First-principles data

Task: estimate the DFT (r2SCAN) result for HfIr3Ga2 (space group P4/mmm).
Answer: enthalpy of formation -0.7 eV atom⁻¹

Task: estimate the DFT (r2SCAN) result for VPd9Zn2 (space group P4/mmm) (remark: metallic, and in good metals electrons carry most of the heat).
Answer: Pugh's ductility index (B/G) 3.26, longitudinal sound velocity vL 4.77 km s⁻¹, transverse sound velocity 2.22 km s⁻¹, average acoustic velocity 2.50 km s⁻¹, TD 306 K and minimum lattice thermal conductivity 0.86 W m⁻¹ K⁻¹

Q: What does r²SCAN+rVV10 give for U(C2O4)2·2H2O (space group C2/c)?
A: The hole effective mass at 3° from the c axis is 20 m0.

Task: estimate the DFT (r2SCAN) result for BaSr2CaIn4 (space group R-3m).
Answer: compression modulus 30 GPa